Computed values

r²SCAN run on Si₃GeC₂ in Cmc2₁, no. 36 finished: average distance d_avg from Ge to the 4 nearest atoms = 2.328 Å
HSE run on Ge₅Se₆ in C2/m, no. 12, neutral Va_Ge (site 1 of 3), 33-atom cell, Ge-rich (remark: doubtful: it includes the strain energy of another functional's geometry) finished: ΔEf = 0.74 eV
vdW-DF3-opt2 run on IrSn₂ in Fm3̄m, no. 225, In_Sn, 1 in 16 finished: N(E) within ~0.4 eV of EF = 0.464 states/eV per atom
r²SCAN run on L12-ordered Au₃Cu, Cr_Au, 16.7% Cr finished: N(E) within ~0.4 eV of EF = 0.308 states/eV per atom, spin polarisation of the electronic states near the Fermi level = -5.08 %, net spin magnetisation per cell = 4.502 μ_B, highest spin magnetic moment among all atomic sites = 3.979 μ_B
EAM (force field) run on NiAg₇Al₈ in Pm3̄m, no. 221 (remark: doubtful: the cell and its end members may not have kept one structure) finished: mixing energy relative to NiAl and AgAl in the Pm3̄m structure = 17.92 meV per atom
GGA-PBEsol run on HfZrNb₂Si₂ in I4mm, no. 107, (100) slab, 5.7 Å film finished: E_vac − EF = 4.00 eV
CHGNet 0.3.0 (machine-learned potential) run on LaFe2AlO6 in Imm2, (100) surface, 11.1 Å film finished: specific surface energy = 0.73 J/m2
HSE run on CsRbCaCl4, (100) film, about 8 Å thick, with Sr for the outermost Ca finished: electron affinity (EA) = 1.25 eV